Computed values

| Compound | System | Theory | Remark | Distance of closest approach between the projectile and any Br atom [Å] | Distance of closest approach between the projectile and any Si atom [Å] | Maximum Si recoil energy in the slab [eV] | Maximum Br recoil energy in the slab [eV] |
|---|---|---|---|---|---|---|---|
| Si(100)-(2×1), with one Br on each dimer atom | one impact of a neutral 25 eV Ar atom, incident along the normal, aimed at a point 0.1 Å from the middle of the widest gap between the top atoms, on a line that passes 1.90 Å from Si 1.2 Å below the top and 0.15 Å from Si 2.5 Å below the top, slab at 0 K | r2SCAN molecular dynamics | one trajectory, not a mean | 2.61 | 1.62 | 11.69 | 0.16 |